r2SCAN+rVV10 run on atomic H adsorbed on bare wurtzite ZnO(10-10), coverage 0.75 per nm² (remark: a self-trapped state could be lower; the gap nearly closes, so it's sensitive to the cell and method) finished: adsorbate net charge from Bader analysis = 0.58 e, change in vacuum level on adsorption = -0.73 eV, absolute Hirshfeld spin moment of the adsorbate = 0.01 Bohr magnetons
r2SCAN+rVV10 run on Hf(NMe2)4 adsorbed on aminated monoclinic HfO2(001), with 3.8 bridging NH2 and 3.8 bridging OH per nm², adsorbed as the whole molecule, 0.95 per square nanometre (remark: the surface is metastable, as it has a lower form; at best metastable, as a reacted form is lower in r2SCAN+rVV10) finished: adsorbate net charge from Bader analysis = 0.00 e, change in vacuum level on adsorption = 0.06 eV